Calculated properties

At the PBEsol level, SrMgAg₅ in I4̄m2 shows an E_form of -0.21 eV per atom.
According to LAK, RbBC in P63/mmc has an E_form of 0.38 eV per atom.
According to SCAN+rVV10, ZrHfS₃Se in P3m1 has an E_form of -1.75 eV per atom.
According to HSE06, Ti₃Mo in Cmmm (remark: doubtful: it includes the strain energy of another functional's geometry) has an E_form of 0.03 eV per atom.
According to PBEsol, Ga5P2As2Sb in I-4m2 has an E_form of -0.28 eV per atom.
According to r2SCAN, ZrIrPtAu in Pmmm has an E_form of -0.75 eV per atom.
At the HSE06 level, SrCu₃Ag₂ in Imm2 shows an E_form of 0.02 eV per atom.
According to r2SCAN+SOC, Rb₂ZrCl₂I₄ in C2/m has an E_form of -1.78 eV per atom.
At the PBEsol level, In₂SnGeTe₄ in P2/m shows an E_form of -0.22 eV per atom.
At the HSE06 level, RbNa₂Sc₃S₆ in Cm shows an E_form of -1.89 eV per atom.
At the optB86b-vdW level, Na₂SnZrS₄ in P2/m (remark: doubtful: it includes the strain energy of another functional's geometry) shows an E_form of -1.34 eV per atom.
According to PET-OMAD-S (machine-learned potential), In₃Ga₃As₂P₄ in Pmm2 has an E_form of -0.26 eV per atom.
At the r2SCAN level, YAlO₃ in Pmc2₁ shows an E_form of -3.57 eV per atom. In experiments on YAlO3 (perovskite, Pnma), the formation enthalpy is -1813.4 kJ/mol (298 K).
At the revTPSS level, BeCdHg₂Te₄ in P4̄2m shows an E_form of -0.20 eV per atom.
At the LDA level, HfZrSi2 in Amm2 shows an E_form of -0.97 eV per atom.
At the PBEsol level, Ca₂Rh₂Ag in Immm shows an E_form of -0.26 eV per atom.
According to BEEF-vdW, VW₂NbSi₈ in P4/mmm has an E_form of -0.37 eV per atom.
At the rSCAN level, ZrSi3Ge4 in R3m (remark: doubtful: it includes the strain energy of another functional's geometry) shows an E_form of 0.13 eV per atom.
At the PET-OMat-S (machine-learned potential) level, BaSrZnAl in R3m shows an E_form of -0.17 eV per atom.
At the PET-OMat-S (machine-learned potential) level, MnFeSi₈ in Cmmm shows an E_form of -0.12 eV per atom.
According to PET-OMat-S (machine-learned potential), AuPd in P6̄m2 has an E_form of -0.06 eV per atom.
At the r2SCAN+SOC level, HfInSeS in R3m shows an E_form of -1.18 eV per atom.
At the MACE-MPA-0 (machine-learned potential) level, TiRuW₂N₄ in Pmm2 shows an E_form of -0.41 eV per atom.
According to HSE06, Sc₂Ni₂Zn in Immm (remark: doubtful: it includes the strain energy of another functional's geometry) has an E_form of -0.51 eV per atom.